## Ge5Ni2Pt3Ti5 (C2)
SOGGA results
volume per atom: 16.1 Å³/atom

## AuCuK2Te2 (C2/m)
PBEsol results
volume per atom: 34.8 Å³/atom

## HgSe4TeZn4 (R3m)
PBEsol results
volume per atom: 24.6 Å³/atom

## N6Sc8Zr (R-3), at 4.5 gigapascals
HSE12s results
volume per atom: 13.6 Å³/atom